First-principles data

## zinc-blende GaP, defect pair of substitutional S on the P site and substitutional N on the P site, charge 0, spin 1/2, about Cs symmetry, nucleus: Ga with 1 N at 2.03 Å and 3 P at 2.37 to 2.40 Å, 3.33 Å from the atom with the most spin
DFT-HSE06 results
remark: this charge is never the stable one; the isotropic part lacks core polarization
principal value of A(⁶⁹Ga) closest to zero: 321 MHz
gallium-69 hyperfine parameter along the principal axis of second-strongest coupling: 323 MHz
largest-magnitude principal value of the ⁶⁹Ga hyperfine tensor: 347 MHz

## beta-Ga2O3 (C2/m, monoclinic), interstitial C atom, charge +1, spin 1/2, about C1 symmetry, nucleus: Ga with 6 O at 1.93 to 2.08 Å, 3.2 Å from the atom with the most spin
DFT-HSE06 results
remark: this charge is never the stable one; the isotropic part lacks core polarization
principal value of A(⁶⁹Ga) closest to zero: 132 MHz
gallium-69 hyperfine parameter along the principal axis of second-strongest coupling: 132 MHz
largest-magnitude principal value of the ⁶⁹Ga hyperfine tensor: 146 MHz

## zinc-blende GaAs (F-43m), interstitial W, charge +1, spin 1/2, about C3v symmetry, nucleus: Ga with 4 As at 2.44 to 2.48 Å, 4.68 Å from the atom with the most spin, mean of 6 alike
DFT-HSE06 results
remark: the isotropic part lacks core polarization
principal value of A(⁶⁹Ga) closest to zero: -12.4 MHz
gallium-69 hyperfine parameter along the principal axis of second-strongest coupling: -12.6 MHz
largest-magnitude principal value of the ⁶⁹Ga hyperfine tensor: -14.3 MHz

## InGaZnO4 (P2/m), Mg on Zn's site next to W on In's site, Ga and Zn ordered in rows, charge +1, spin 1, on the In site with 6 O at a mean 2.19 Å, about C1 symmetry, nucleus: Ga with 5 O at 1.86 to 2.16 Å, 3.6 Å from the atom with the most spin
DFT-HSE06 results
remark: sensitive to the k-mesh; rough, as it's sensitive to the k-mesh; the isotropic part lacks core polarization
principal value of A(⁶⁹Ga) closest to zero: 14.3 MHz
gallium-69 hyperfine parameter along the principal axis of second-strongest coupling: 14.3 MHz
largest-magnitude principal value of the ⁶⁹Ga hyperfine tensor: 16.5 MHz

## alpha-quartz SiO2 (P3221), Ga on Si's site next to Ga on Si's site, charge -1, spin 1/2, about C1 symmetry, nucleus: Ga with 4 O at 1.77 to 1.92 Å, part of the defect, 1.92 Å from the atom with the most spin
DFT-HSE06 results
remark: the isotropic part lacks core polarization
principal value of A(⁶⁹Ga) closest to zero: -64.9 MHz
gallium-69 hyperfine parameter along the principal axis of second-strongest coupling: -67.4 MHz
largest-magnitude principal value of the ⁶⁹Ga hyperfine tensor: -70.4 MHz

## wurtzite GaN, defect pair of substitutional Li on the Ga site and substitutional B on the Ga site, charge -1, spin 1/2, about C1 symmetry, nucleus: Ga with 4 N at 1.94 to 2.00 Å, 3.27 Å from the atom with the most spin
DFT-HSE06 results
remark: the isotropic part lacks core polarization
principal value of A(⁶⁹Ga) closest to zero: -8.57 MHz
gallium-69 hyperfine parameter along the principal axis of second-strongest coupling: -10.1 MHz
largest-magnitude principal value of the ⁶⁹Ga hyperfine tensor: -10.8 MHz

## rutile GeO2 (P4_2/mnm, tetragonal), defect pair of substitutional Ga on the Ge site and substitutional Al on the Ge site, charge 0, spin 1, about Cs symmetry, nucleus: Ga with 6 O at 1.87 to 2.06 Å, part of the defect, 2.06 Å from the atom with the most spin
DFT-HSE06 results
remark: the isotropic part lacks core polarization
principal value of A(⁶⁹Ga) closest to zero: -35.3 MHz
gallium-69 hyperfine parameter along the principal axis of second-strongest coupling: -36.1 MHz
largest-magnitude principal value of the ⁶⁹Ga hyperfine tensor: -38.0 MHz

## m-ZrO2, defect pair of an O vacancy and substitutional Ga on the Zr site, charge 0, spin 1/2, on the O site with 3 Zr at a mean 2.09 Å, about C1 symmetry, nucleus: Ga with 5 O at 1.91 to 2.10 Å, part of the defect, 4.29 Å from the atom with the most spin
DFT-HSE06 results
remark: this charge is never the stable one; the isotropic part lacks core polarization
principal value of A(⁶⁹Ga) closest to zero: 392 MHz
gallium-69 hyperfine parameter along the principal axis of second-strongest coupling: 393 MHz
largest-magnitude principal value of the ⁶⁹Ga hyperfine tensor: 425 MHz

## ordered Hf0.5Zr0.5O2 (Pc, monoclinic), defect pair of an O vacancy and substitutional Ga on the Hf site, polar orthorhombic phase, Hf and Zr in alternate (001) planes, charge +2, spin 1/2, on the O site with 2 Hf and 1 Zr at a mean 2.11 Å, about C1 symmetry, nucleus: Ga with 5 O at 1.88 to 2.12 Å, part of the defect, 2.01 Å from the atom with the most spin
DFT-HSE06 results
remark: the isotropic part lacks core polarization
principal value of A(⁶⁹Ga) closest to zero: -63.8 MHz
gallium-69 hyperfine parameter along the principal axis of second-strongest coupling: -65.1 MHz
largest-magnitude principal value of the ⁶⁹Ga hyperfine tensor: -67.5 MHz